Computed values

Formula & Symmetry & Functional & Remark & E_f [eV/atom] \\
\hline
Cs2 Fe1 Se2 & Ibam, no. 72 & HSE06 & - & -1.07 \\
Co4 Sc3 Ta1 & P4/mmm, no. 123 & RPA@r2SCAN & - & -0.24 \\
Li1 O4 Sc1 Zn2 & I-42m, no. 121 & r²SCAN & - & -2.37 \\
Ag2 As1 K1 O4 & I222, no. 23 & HSE06 & - & -1.09 \\
B1 Os6 Si2 & P-62m, no. 189 & SOGGA & - & -0.01 \\
As1 B2 Ga1 N2 & Fmm2, no. 42 & RPA@r2SCAN & - & -0.30 \\
Se6 Sn2 V1 & P-31m, no. 162 & r2SCAN+rVV10 & not the ground state; doubtful & -0.49 \\
Br1 Cl1 Cu1 O2 Sr2 & I4mm, no. 107 & r²SCAN & - & -2.32 \\